Calculated properties

* neutral N atom interacting with a neutral Sb atom in vacuum, lowest electronic state found, relative to the separated-atom limit: scalar-relativistic CCSD(T) (remark: not checked against measurements) interaction energy at a separation of 1.6 Å -2.018 eV, interaction energy at a separation of 1.8 Å -3.518 eV
* neutral Y atom interacting with a neutral Bi atom in vacuum, lowest electronic state found, relative to the separated-atom limit: scalar-relativistic Hartree-Fock (remark: not checked against measurements) interaction energy at a separation of 0.8 Å 756.2 eV, interaction energy at a separation of 0.9 Å 471.1 eV, interaction energy at a separation of 1 Å 303.9 eV
* an isolated pair of neutral As and Bi atoms, lowest electronic state found, relative to the separate atoms: scalar-relativistic MP2 (remark: not checked against measurements) interaction energy at a separation of 0.8 Å 621.8 eV, interaction energy at a separation of 0.9 Å 381.5 eV, interaction energy at a separation of 1 Å 237.0 eV
* neutral Ar atom interacting with a neutral Ni atom in vacuum, lowest electronic state found, relative to the separated-atom limit: scalar-relativistic MP2 (remark: not checked against measurements; less sure, as one determinant describes the pair poorly) interaction energy at a separation of 1.8 Å 1.894 eV, interaction energy at a separation of 2.4 Å 0.125 eV, interaction energy at a separation of 2.6 Å 0.054 eV
* an isolated pair of neutral Rb and Ru atoms, lowest electronic state found, relative to the separate atoms: scalar-relativistic Hartree-Fock (remark: not checked against measurements) interaction energy at a separation of 0.7 Å 802.6 eV, interaction energy at a separation of 0.8 Å 500.8 eV, interaction energy at a separation of 0.9 Å 313.7 eV, interaction energy at a separation of 1 Å 196.9 eV, interaction energy at a separation of 1.1 Å 125.9 eV, interaction energy at a separation of 1.2 Å 81.89 eV
* neutral P atom interacting with a neutral K atom in vacuum, lowest electronic state found, relative to the separated-atom limit: scalar-relativistic Hartree-Fock (remark: not checked against measurements) interaction energy at a separation of 1.6 Å 9.915 eV, interaction energy at a separation of 1.8 Å 6.002 eV, interaction energy at a separation of 2 Å 3.889 eV, interaction energy at a separation of 2.2 Å 1.895 eV, interaction energy at a separation of 2.4 Å 0.790 eV, interaction energy at a separation of 2.6 Å 0.243 eV
* an isolated pair of neutral H and Pt atoms, lowest electronic state found, relative to the separate atoms: scalar-relativistic PBE0 (remark: not checked against measurements) interaction energy at a separation of 0.07 Å 8431.6 eV, interaction energy at a separation of 0.1 Å 4796.1 eV, interaction energy at a separation of 0.125 Å 3276.1 eV, interaction energy at a separation of 0.15 Å 2338.1 eV, interaction energy at a separation of 0.2 Å 1295.7 eV, interaction energy at a separation of 0.25 Å 789.4 eV
* neutral Pd atom interacting with a neutral Ir atom in vacuum, lowest electronic state found, relative to the separated-atom limit: scalar-relativistic Hartree-Fock (remark: not checked against measurements) interaction energy at a separation of 0.4 Å 7942.0 eV, interaction energy at a separation of 0.45 Å 5497.9 eV, interaction energy at a separation of 0.5 Å 3908.0 eV, interaction energy at a separation of 0.6 Å 2129.5 eV, interaction energy at a separation of 0.7 Å 1222.2 eV, interaction energy at a separation of 0.8 Å 710.7 eV
* an isolated pair of neutral Zr atoms, lowest electronic state found, relative to the separate atoms: scalar-relativistic r2SCAN (remark: not checked against measurements; r2SCAN's free Zr atom has a configuration that isn't the lowest in CCSD(T)) interaction energy at a separation of 1.6 Å 9.030 eV, interaction energy at a separation of 1.8 Å 0.904 eV, interaction energy at a separation of 2 Å -1.924 eV, interaction energy at a separation of 2.2 Å -2.641 eV
* neutral S atom interacting with a neutral Ba atom in vacuum, lowest electronic state found, relative to the separated-atom limit: scalar-relativistic ωB97M-V (remark: not checked against measurements) interaction energy at a separation of 1.2 Å 78.69 eV, interaction energy at a separation of 1.3 Å 52.66 eV, interaction energy at a separation of 1.4 Å 34.30 eV, interaction energy at a separation of 1.5 Å 22.00 eV, interaction energy at a separation of 1.6 Å 13.67 eV, interaction energy at a separation of 1.8 Å 3.812 eV
* neutral Ge atom interacting with a neutral Os atom in vacuum, lowest electronic state found, relative to the separated-atom limit: scalar-relativistic PBE0 (remark: not checked against measurements) interaction energy at a separation of 0.35 Å 8380.8 eV, interaction energy at a separation of 0.4 Å 5703.6 eV, interaction energy at a separation of 0.45 Å 4015.5 eV, interaction energy at a separation of 0.5 Å 2883.8 eV, interaction energy at a separation of 0.6 Å 1508.2 eV, interaction energy at a separation of 0.7 Å 827.5 eV
* neutral Mn atom interacting with a neutral Cs atom in vacuum, lowest electronic state found, relative to the separated-atom limit: scalar-relativistic LDA (remark: not checked against measurements) interaction energy at a separation of 0.7 Å 649.3 eV, interaction energy at a separation of 0.8 Å 404.0 eV, interaction energy at a separation of 0.9 Å 252.9 eV, interaction energy at a separation of 1 Å 157.5 eV, interaction energy at a separation of 1.1 Å 101.0 eV, interaction energy at a separation of 1.2 Å 67.20 eV
* neutral B atom interacting with a neutral K atom in vacuum, lowest electronic state found, relative to the separated-atom limit: scalar-relativistic LDA (remark: not checked against measurements) interaction energy at a separation of 2.2 Å -0.869 eV
* an isolated pair of neutral Si and Ga atoms, lowest electronic state found, relative to the separate atoms: scalar-relativistic LDA (remark: not checked against measurements) interaction energy at a separation of 0.2 Å 8261.2 eV, interaction energy at a separation of 0.25 Å 5174.0 eV, interaction energy at a separation of 0.3 Å 3378.4 eV, interaction energy at a separation of 0.35 Å 2275.5 eV, interaction energy at a separation of 0.4 Å 1583.3 eV, interaction energy at a separation of 0.45 Å 1140.1 eV
* neutral Cs atom interacting with a neutral Re atom in vacuum, lowest electronic state found, relative to the separated-atom limit: scalar-relativistic LDA (remark: not checked against measurements; lacks spin-orbit coupling, which matters here) interaction energy at a separation of 2 Å 2.899 eV, interaction energy at a separation of 2.2 Å 0.646 eV, interaction energy at a separation of 2.4 Å -0.256 eV, interaction energy at a separation of 2.6 Å -0.750 eV, interaction energy at a separation of 2.8 Å -0.997 eV, interaction energy at a separation of 3 Å -1.087 eV
* neutral Se atom interacting with a neutral Nb atom in vacuum, lowest electronic state found, relative to the separated-atom limit: scalar-relativistic CCSD(T) (remark: not checked against measurements; less sure, as one determinant describes the pair poorly) interaction energy at a separation of 1.2 Å 72.49 eV